First-principles data

ωB97M-V//PBE0-D3(BJ) predicts that the gas-phase reaction GeCl3(OiPr) → GeCl3(OH) + propene (remark: not checked against measurements) has an activation enthalpy at 298 K (one step) of 223.3 kJ/mol, a Gibbs energy of activation at 298 K and 1 bar (one step) of 221 kJ/mol, a Gibbs energy of activation at 500 K and 1 bar (one step) of 219 kJ/mol and a Gibbs energy of activation at 700 K and 1 bar (one step) of 217 kJ/mol.

rev-vdW-DF2 with HSE06 band edges gives a substitutional Sb impurity at the Zr site in zirconium orthosilicate [No. 141] (chemical potentials referenced to the elemental phases) (remark: not checked against measurements) a formation energy with Fermi level in mid gap of 8.16 eV and a most stable charge with Fermi level in mid gap of -1 e.